crystal, symmetry, system, functional, result
MnCuSrSe₃, Cmcm, "neutral Se vacancy defect (Vac_Se) (3-fold site), 36-site supercell", HSE, total spin moment per cell 26.02 μ_B; maximum local spin moment 4.509 μ_B
KH₃Cu₂Se₂O₁₀, C2/m, "neutral Cu vacancy defect (Vac_Cu), 36-site supercell", PBEsol+SOC, total spin moment per cell 0.996 μ_B; maximum local spin moment 0.588 μ_B; largest absolute orbital contribution to an atom's magnetic moment 0.064 μ_B